Calculations on C2H12ClNNa2O8P2 (space group P21/m, #11) with r2SCAN+rVV10 yield a stiffness coefficient c11 of 66.2 GPa, a stiffness coefficient c12 of 16.7 GPa, a stiffness coefficient c13 of 18.2 GPa, a stiffness coefficient c22 of 37.5 GPa, a stiffness coefficient c23 of 25.2 GPa and a stiffness coefficient c33 of 53.6 GPa.

Calculations on NbFeNi (space group Imma, #74) with r²SCAN yield a stiffness coefficient c44 of 93.4 GPa, a stiffness coefficient c55 of 81.3 GPa and a stiffness coefficient c66 of 64.2 GPa.

With r²SCAN, we obtain for MgTi4S8 (space group C2/m, #12) a stiffness coefficient c46 of -2.8 GPa.

With r²SCAN, we obtain for Zr2Ni6Ge (space group P-3m1) a stiffness coefficient c11 of 295 GPa, a stiffness coefficient c12 of 127 GPa, a stiffness coefficient c13 of 142 GPa, a stiffness coefficient c33 of 268 GPa, a stiffness coefficient c44 of 25.3 GPa and a stiffness coefficient c14 of 33.8 GPa.

With r²SCAN, we obtain for CaPdPb (space group Pnma, #62) a stiffness coefficient c44 of 26.6 GPa, a stiffness coefficient c55 of 14.9 GPa and a stiffness coefficient c66 of 19.1 GPa.

With r2SCAN+rVV10, we obtain for C14H20CoSi2 (space group P21, #4) a stiffness coefficient c46 of 0.2 GPa.

With r²SCAN, we obtain for BaCa2Si6 (space group Immm, #71) a stiffness coefficient c44 of 56.2 GPa, a stiffness coefficient c55 of 34.6 GPa and a stiffness coefficient c66 of 23.1 GPa.

Calculations on CaLaON (space group R3m, #160) with r²SCAN yield a stiffness coefficient c11 of 203 GPa, a stiffness coefficient c12 of 74.7 GPa, a stiffness coefficient c13 of 64.2 GPa, a stiffness coefficient c33 of 185 GPa, a stiffness coefficient c44 of 56.2 GPa and a stiffness coefficient c14 of -10.5 GPa.